First-principles data

r²SCAN run on MgY4AuZn2 in R-3m, rhombohedral, neutral vacant magnesium site (VMg), 32-atom cell finished: average outward movement of the atoms coordinating the defect site = -0.023 Å, maximum host-atom displacement Δr_max = 0.126 Å
r²SCAN run on TaW3Mo4 in Pmmm, orthorhombic, neutral vacant molybdenum site (VMo) (next to 8 W), 32-atom cell finished: average outward movement of the atoms coordinating the defect site = -0.027 Å, maximum host-atom displacement Δr_max = 0.039 Å
r²SCAN+D3(BJ) run on Ga3AlTeSe3 in P3m1, neutral Se vacancy (site 1 of 6), 64-atom cell (remark: doubtful: the cell, or its vacuum, may be too small for this result) finished: average outward movement of the atoms coordinating the defect site = 0.655 Å, maximum host-atom displacement Δr_max = 0.670 Å
r²SCAN run on ordered PbSe0.25Te0.75 in Pm, monoclinic, neutral vacant lead site (VPb) (site 1 of 4), 32-atom cell (remark: doubtful: the cells may differ in a second way, such as a distortion that only some of them made, so their differences needn't come from the stated change) finished: average outward movement of the atoms coordinating the defect site = 0.048 Å, maximum host-atom displacement Δr_max = 0.488 Å
r²SCAN run on TiCo2Cu in P4/mmm, tetragonal, neutral vacant cobalt site (VCo), 32-atom cell (remark: doubtful) finished: average outward movement of the atoms coordinating the defect site = 0.009 Å, maximum host-atom displacement Δr_max = 0.082 Å
r²SCAN run on Sc2Ni5Cu5 in Pmmm, neutral Ni vacancy (next to 5 Cu and 3 Ni), 24-atom cell finished: average outward movement of the atoms coordinating the defect site = -0.035 Å, maximum host-atom displacement Δr_max = 0.203 Å
r²SCAN run on Ti3Ir2CuGaAl2 in Amm2, orthorhombic, neutral titanium-on-iridium antisite defect (TiIr), 27-atom cell finished: average outward movement of the atoms coordinating the defect site = 0.017 Å, maximum host-atom displacement Δr_max = 0.082 Å
r²SCAN run on YFe4Ni8 in C2/m, neutral Fe-on-Ni antisite (14-fold site), 26-atom cell finished: average outward movement of the atoms coordinating the defect site = 0.005 Å, maximum host-atom displacement Δr_max = 0.051 Å
r²SCAN run on Co7Ge2Si2 in P-6m2, neutral Co-on-Si antisite, 33-atom cell finished: average outward movement of the atoms coordinating the defect site = 0.022 Å, maximum host-atom displacement Δr_max = 0.071 Å
GGA-PBEsol run on Zr2Ta2MoC5 in C2/m, monoclinic, neutral vacant carbon site (VC) (next to 6 Ta), 30-atom cell finished: average outward movement of the atoms coordinating the defect site = 0.118 Å, maximum host-atom displacement Δr_max = 0.126 Å
r²SCAN run on NiAsO2 in P1, triclinic, neutral vacant oxygen site (VO) (site 2 of 4), 32-atom cell (remark: not the ground state; doubtful: the result may have an error that comes from the set-up or the analysis) finished: average outward movement of the atoms coordinating the defect site = -0.237 Å
r²SCAN run on Ba3Ru2NiO9 in P-3m1, trigonal, neutral vacant barium site (VBa) (site 2 of 2), 30-atom cell (remark: not the ground state) finished: average outward movement of the atoms coordinating the defect site = 0.018 Å, maximum host-atom displacement Δr_max = 0.089 Å